According to LAK on r2SCAN geometries, an H atom (neighbours In at 1.95 Å (which has 5 O), In at 2.02 Å (6 O); nearest O at 2.57 and 2.63 Å) at an O vacancy holding one H (charge +1; as H on metal; the missing O was bonded to 3 In and 1 Zn; nearest metals In at 2.1 Å, In at 2.1 Å, In at 2.5 Å, Zn at 2.7 Å and Ga at 3.1 Å) in amorphous InGaZnO₄ quenched at 3 K/ps (remark: such values missed their lab check, which had only other elements; a learned potential made the glass) has an electric quadrupole coupling constant C_Q of the ²H nucleus of 0.051 MHz and an EFG asymmetry parameter η of 0.11.